Task: estimate the rev-vdW-DF2 result for ZrS2I2 (P-1).
Answer: theoretical band gap 1.1 eV

Q: What does DFT (PBEsol) give for uranium cadmium oxide (UCd2O5) (C2/c)?
A: The static dielectric constant is 15.

Task: estimate the r2SCAN meta-GGA result for Zr4C (Pm-3m).
Answer: density of states within about 0.2 eV of the Fermi level 1.167 states/eV per atom, shear modulus (Hill average) 58.13 GPa, Young's modulus (Hill average) 151.7 GPa, elastic constant C11 201.3 GPa, elastic constant C12 93.46 GPa and elastic constant C44 61.13 GPa

Q: What does r2SCAN meta-GGA give for Sn2Pb3Se2Te3 (R-3m)?
A: The volume is 32 Å³ per atom.